Computed values

CdI2-type VI2, uniaxially strained by +3% along [1-100], zero transverse strain; HSE06+D3; calculated band gap Eg 3.55 eV
rhombohedral AlN in R3m, under uniaxial strain of -0.8% in the [0001] direction; PBEsol; E_strain 0.818 meV atom⁻¹; tension-positive uniaxial stress -3.059 GPa
HfNb3CN3 in P3m1, on the lattice of HfZr3CN3; r2SCAN; electrical resistivity at 300 K 64.4 micro-ohm cm
cubic AlNiP in F-43m; PBEsol (remark: without LO-TO splitting); highest phonon wavenumber at q = 0 (without LO–TO splitting) 320 1/cm